r2SCAN+rVV10 on r2SCAN geometries run on Cu (copper) (space group Fm-3m), brittle cleavage along a (111) sheet of La solutes occupying Cu lattice sites, 4.52 La per nm² or 1 per 4 primitive cells of the plane, neutral cell, cut between atomic planes 2.06 Å apart (remark: not checked against measurements; the guests by themselves already part the crystal) finished: change in work of separation per La solute atom vs. the undoped crystal, without surface relaxation = -2.36 eV, maximum traction under rigid separation (estimated at the r2SCAN peak-traction opening) = 8.22 GPa, relative change in peak traction compared with the pure crystal, estimated at the r2SCAN peak opening = -65.8 %
PBEsol on rescaled r2SCAN geometries run on Al (aluminum) (space group Fm-3m), brittle cleavage along a (111) sheet of La solutes occupying Al lattice sites, 3.63 La per nm² or 1 per 4 primitive cells of the plane, neutral cell, cut between atomic planes 2.30 Å apart (remark: not checked against measurements; the guests by themselves already part the crystal) finished: change in work of separation per La solute atom vs. the undoped crystal, without surface relaxation = -0.25 eV, maximum traction under rigid separation (estimated at the r2SCAN peak-traction opening) = 8.89 GPa, relative change in peak traction compared with the pure crystal, estimated at the r2SCAN peak opening = -26.8 %